First-principles data

- cubic Y2O3 (Ia-3), Zr on Y's site next to interstitial H, charge -1, spin 1/2, on the Y site with 6 O at a mean 2.28 Å, about C1 symmetry, nucleus: Y with 6 O at 2.25 to 2.36 Å, 3.78 Å from the atom with the most spin: HSE06 hybrid DFT (remark: hardly checked against measurements for such a metal; the isotropic part lacks core polarization) ⁸⁹Y HFC principal value (smallest in magnitude) -1.06 MHz, yttrium-89 principal hyperfine coupling of intermediate magnitude -1.44 MHz, largest-magnitude principal component of A(⁸⁹Y) -5.38 MHz